First-principles data

1. InSnSb in Imm2: r2SCAN median-to-maximum ratio of the plasma frequencies along the three principal axes 0.96, solar absorption efficiency of a flat surface 22 %, visible light transmittance of a film 200 nm thick 0.00 %, plasmonic quality factor −ε_1/ε_2 at 555 nm 0.99, reflectivity at 555 nm 77 %, variation of reflectance R with polarisation at 555 nm 4 points
2. FeCo₂ in #139: r2SCAN median-to-maximum ratio of the plasma frequencies along the three principal axes 1, solar absorption efficiency of a flat surface 35 %, visible light transmittance of a film 200 nm thick 0.00 %, plasmonic quality factor −ε_1/ε_2 at 555 nm 0.00, reflectivity at 555 nm 47 %, variation of reflectance R with polarisation at 555 nm 5 points
3. cobalt monoboride in #62, wavelength: 633, thickness: 10: r2SCAN (remark: only rough, in a semimetal) median-to-maximum ratio of the plasma frequencies along the three principal axes 0.97
4. HfZr4C4 in C2/m: r2SCAN median-to-maximum ratio of the plasma frequencies along the three principal axes 0.83, solar absorption efficiency of a flat surface 53 %, visible light transmittance of a film 10 nm thick 29 %, plasmonic quality factor −ε_1/ε_2 at 633 nm 0.00, reflectivity at 633 nm 42 %, variation of reflectance R with polarisation at 633 nm 10 points
5. YGe₃ in #63: r2SCAN median-to-maximum ratio of the plasma frequencies along the three principal axes 0.96, solar absorption efficiency of a flat surface 35 %, visible light transmittance of a film 10 nm thick 26.1 %, plasmonic quality factor −ε_1/ε_2 at 555 nm 0.38, reflectivity at 555 nm 63 %, variation of reflectance R with polarisation at 555 nm 28 points
6. Ta₅Mo₄Fe in #123: r2SCAN median-to-maximum ratio of the plasma frequencies along the three principal axes 1, solar absorption efficiency of a flat surface 35 %, visible light transmittance of a film 10 nm thick 23 %, plasmonic quality factor −ε_1/ε_2 at 633 nm 0.09, reflectivity at 633 nm 55 %, variation of reflectance R with polarisation at 633 nm 1 points
7. Mn₂FeAl₃ in #123: r2SCAN median-to-maximum ratio of the plasma frequencies along the three principal axes 1, solar absorption efficiency of a flat surface 43 %, visible light transmittance of a film 10 nm thick 25 %, plasmonic quality factor −ε_1/ε_2 at 633 nm 0.08, reflectivity at 633 nm 56 %, variation of reflectance R with polarisation at 633 nm 1 points
8. PtInGe in #129: r2SCAN median-to-maximum ratio of the plasma frequencies along the three principal axes 1, solar absorption efficiency of a flat surface 31 %, visible light transmittance of a film 200 nm thick 0.00 %, plasmonic quality factor −ε_1/ε_2 at 555 nm 0.61, reflectivity at 555 nm 60 %, variation of reflectance R with polarisation at 555 nm 8 points
9. Dy₂Ru₃Ga₉ in #63: r2SCAN median-to-maximum ratio of the plasma frequencies along the three principal axes 0.96, solar absorption efficiency of a flat surface 48 %, visible light transmittance of a film 10 nm thick 29 %, plasmonic quality factor −ε_1/ε_2 at 633 nm 0.00, reflectivity at 633 nm 42 %, variation of reflectance R with polarisation at 633 nm 6 points
10. Ti₃ZnN in #63: r2SCAN+rVV10 median-to-maximum ratio of the plasma frequencies along the three principal axes 0.63, solar absorption efficiency of a flat surface 46 %, visible light transmittance of a film 10 nm thick 26 %, plasmonic quality factor −ε_1/ε_2 at 633 nm 0.00, reflectivity at 633 nm 55 %, variation of reflectance R with polarisation at 633 nm 5 points
11. Hf₂Ti₂N₃ in #12: r2SCAN median-to-maximum ratio of the plasma frequencies along the three principal axes 0.90, solar absorption efficiency of a flat surface 44 %, visible light transmittance of a film 200 nm thick 0.00 %, plasmonic quality factor −ε_1/ε_2 at 555 nm 0.00, reflectivity at 555 nm 50 %, variation of reflectance R with polarisation at 555 nm 4 points
12. Sr₂NiSi in #11: r2SCAN median-to-maximum ratio of the plasma frequencies along the three principal axes 0.39, solar absorption efficiency of a flat surface 56 %, visible light transmittance of a film 200 nm thick 0.00 %, plasmonic quality factor −ε_1/ε_2 at 555 nm 0.00, reflectivity at 555 nm 37 %, variation of reflectance R with polarisation at 555 nm 3 points
13. Hf6O in R-3: r2SCAN median-to-maximum ratio of the plasma frequencies along the three principal axes 0.82, solar absorption efficiency of a flat surface 45 %, visible light transmittance of a film 10 nm thick 21 %, plasmonic quality factor −ε_1/ε_2 at 633 nm 0.00, reflectivity at 633 nm 53 %, variation of reflectance R with polarisation at 633 nm 3 points
14. SnV₂O₆ in #162: r2SCAN (remark: only rough, in a semimetal) median-to-maximum ratio of the plasma frequencies along the three principal axes 0.71
15. TaCo₄Ga₃ in #139: r2SCAN median-to-maximum ratio of the plasma frequencies along the three principal axes 1, solar absorption efficiency of a flat surface 50 %, visible light transmittance of a film 200 nm thick 0.00 %, plasmonic quality factor −ε_1/ε_2 at 555 nm 0.00, reflectivity at 555 nm 47 %, variation of reflectance R with polarisation at 555 nm 2 points
16. ordered Sc₄.₅Al₁.₅N in #164: r2SCAN median-to-maximum ratio of the plasma frequencies along the three principal axes 1, solar absorption efficiency of a flat surface 50 %, visible light transmittance of a film 10 nm thick 26 %, plasmonic quality factor −ε_1/ε_2 at 633 nm 0.00, reflectivity at 633 nm 50 %, variation of reflectance R with polarisation at 633 nm 1 points
17. Pr₂Cu₅Al₅ in #47: r2SCAN median-to-maximum ratio of the plasma frequencies along the three principal axes 0.85, solar absorption efficiency of a flat surface 44 %, visible light transmittance of a film 10 nm thick 25.3 %, plasmonic quality factor −ε_1/ε_2 at 555 nm 0.00, reflectivity at 555 nm 49 %, variation of reflectance R with polarisation at 555 nm 5 points
18. Ti₈Al₄CN₃ in #164: r2SCAN median-to-maximum ratio of the plasma frequencies along the three principal axes 1, solar absorption efficiency of a flat surface 48 %, visible light transmittance of a film 10 nm thick 25 %, plasmonic quality factor −ε_1/ε_2 at 633 nm 0.00, reflectivity at 633 nm 44 %, variation of reflectance R with polarisation at 633 nm 6 points
19. BaRh₆B₄ in #191: r2SCAN median-to-maximum ratio of the plasma frequencies along the three principal axes 0.61, solar absorption efficiency of a flat surface 47 %, visible light transmittance of a film 10 nm thick 32 %, plasmonic quality factor −ε_1/ε_2 at 633 nm 0.11, reflectivity at 633 nm 54 %, variation of reflectance R with polarisation at 633 nm 9 points
20. Lu₆FeBi₂ in #189: r2SCAN+rVV10 median-to-maximum ratio of the plasma frequencies along the three principal axes 0.93, solar absorption efficiency of a flat surface 51 %, visible light transmittance of a film 10 nm thick 32 %, plasmonic quality factor −ε_1/ε_2 at 633 nm 0.00, reflectivity at 633 nm 42 %, variation of reflectance R with polarisation at 633 nm 8 points
21. Ta₃In in #123: r2SCAN median-to-maximum ratio of the plasma frequencies along the three principal axes 1, solar absorption efficiency of a flat surface 44 %, visible light transmittance of a film 10 nm thick 22 %, plasmonic quality factor −ε_1/ε_2 at 633 nm 0.00, reflectivity at 633 nm 54 %, variation of reflectance R with polarisation at 633 nm 6 points
22. Th₂Ru₂Pb in #65: r2SCAN median-to-maximum ratio of the plasma frequencies along the three principal axes 0.93, solar absorption efficiency of a flat surface 42 %, visible light transmittance of a film 10 nm thick 19 %, plasmonic quality factor −ε_1/ε_2 at 633 nm 0.00, reflectivity at 633 nm 58 %, variation of reflectance R with polarisation at 633 nm 13 points
23. Sc₂BiSe in #166: r2SCAN+rVV10 median-to-maximum ratio of the plasma frequencies along the three principal axes 1, solar absorption efficiency of a flat surface 55 %, visible light transmittance of a film 10 nm thick 35 %, plasmonic quality factor −ε_1/ε_2 at 633 nm 0.00, reflectivity at 633 nm 38 %, variation of reflectance R with polarisation at 633 nm 10 points
24. TiW in #65: r2SCAN median-to-maximum ratio of the plasma frequencies along the three principal axes 0.97, solar absorption efficiency of a flat surface 36 %, visible light transmittance of a film 200 nm thick 0.00 %, plasmonic quality factor −ε_1/ε_2 at 555 nm 0.07, reflectivity at 555 nm 51 %, variation of reflectance R with polarisation at 555 nm 5 points